When BaO2 (I4/mmm) is measured, the density is 5.43 g/cm³ (tetragonal). tetragonal BaO$_2$ was studied in r2SCAN+rVV10, where its density equals 5.74 g/cm³, its energy above competing phases equals -218 meV/atom and its cohesive energy equals 4.81 eV/atom.

Ho$_2$RuPt (I4/mmm) was studied in r2SCAN, where its density equals 13.17 g/cm³ and its states at Fermi level equals 0.408 per eV per atom.

Within r2SCAN, TmNi2P2 (Pnma) is found to have a density of 7.83 g/cm³, an energy above competing phases of 15 meV/atom and a states at Fermi level of 0.52 per eV per atom.

BaNiF$_6$ (R$\bar{3}$m) was studied in r2SCAN+U, where its density equals 4.78 g/cm³ and its energy above competing phases equals -99 meV/atom.

Within PBE, YNiSi (Pnma) is found to have a density of 5.67 g/cm³, an energy above competing phases of -25 meV/atom, a cohesive energy of 5.33 eV/atom and a states at Fermi level of 0.60 per eV per atom.

LiNb3O4 (P-4m2) was studied in r2SCAN, where its density equals 6.84 g/cm³, its energy above competing phases equals 540 meV/atom, its cohesive energy equals 5.90 eV/atom and its states at Fermi level equals 0.43 per eV per atom.

As measured, IrAl (Pm-3m) has a density of 13.709 g/cm³ (X-ray). Within r2SCAN, CsCl-type IrAl is found to have a density of 13.58 g/cm³, a cohesive energy of 6.40 eV/atom and a states at Fermi level of 0.184 per eV per atom.

Within r2SCAN, ScNi (Pm$\bar{3}$m) is found to have a density of 5.53 g/cm³, an energy above competing phases of -54 meV/atom, a cohesive energy of 4.81 eV/atom and a states at Fermi level of 0.65 per eV per atom.

CsHf$_3$Bi$_2$Sb$_3$ (P6$_3$/mmc) was studied in r2SCAN+rVV10, where its density equals 8.48 g/cm³, its energy above competing phases equals 146 meV/atom, its cohesive energy equals 4.23 eV/atom and its states at Fermi level equals 0.44 per eV per atom.

Within r2SCAN, Sc$_2$RhGa (Fm$\bar{3}$m) is found to have a density of 6.17 g/cm³, an energy above competing phases of 61 meV/atom, a cohesive energy of 4.90 eV/atom and a states at Fermi level of 0.50 per eV per atom.

Within r2SCAN, MoTcP (Pnma) is found to have a density of 9.01 g/cm³, an energy above competing phases of 33 meV/atom, a cohesive energy of 5.54 eV/atom and a states at Fermi level of 0.60 per eV per atom.

Within r2SCAN, Mg$_3$AlP$_3$ (P2$_1$/c) is found to have a density of 2.12 g/cm³, an energy above competing phases of 38 meV/atom and a cohesive energy of 3.46 eV/atom.